Simulation summary

[rev-vdW-DF2 on r2SCAN+rVV10 geometries] CH2-bridged OSG (SiCOH) with CH2 at 25% of the bridging sites (modeled as Si32C16O48H32), one H2O molecule, at one cell's bottleneck, in a ring of 8 Si, 2 C and 6 O atoms, centred 1.51 Å from the nearest atom of the undisturbed glass, closest contact H to O 1.78 Å (remark: not checked against measurements; the glass is a bond-switching model): Ea for permeation (highest transition state on the easiest route through the glass vs. the free gas) = 0.18 eV, percolation barrier for diffusion through the glass, measured from the deepest site = 0.61 eV
[rev-vdW-DF2 on r2SCAN+rVV10 geometries] densified non-crystalline SiO2, one N2 molecule, at one cell's bottleneck, in a ring of 8 Si and 8 O atoms, centred 1.95 Å from the nearest atom of the undisturbed glass, closest contact N to O 2.39 Å (remark: not checked against measurements; the glass is a bond-switching model): Ea for permeation (highest transition state on the easiest route through the glass vs. the free gas) = 1.45 eV, percolation barrier for diffusion through the glass, measured from the deepest site = 1.67 eV
[PBE0-D3(BJ) on r2SCAN+rVV10 geometries] amorphous phosphosilicate with a 1:8 phosphorus-to-silicon atom ratio (represented by Si32P4O74), one H2O molecule (remark: not checked against measurements; the glass is a bond-switching model; in some cells a lower path may be missing, or one of the path's saddles is unconfirmed, so the barrier may be too low): median of ETS − E_gas for permeation over 5 cells (TS: highest point of the easiest path through the glass, gas: free-gas reference state) = 0.23 eV, median diffusion barrier over 5 cells (highest point on the lowest-barrier path through the glass, relative to the lowest-energy site) = 0.80 eV
[rev-vdW-DF2 on r2SCAN+rVV10 geometries] a-SiCN:H with 39 at.% H (modeled as Si36N22C28H54), one NH3 molecule, at one cell's bottleneck, in a ring of 13 Si, 10 C and 3 N atoms, centred 1.84 Å from the nearest atom of the undisturbed glass, closest contact H to H 2.01 Å (remark: not checked against measurements; the glass is a bond-switching model): Ea for permeation (highest transition state on the easiest route through the glass vs. the free gas) = 0.50 eV, percolation barrier for diffusion through the glass, measured from the deepest site = 0.98 eV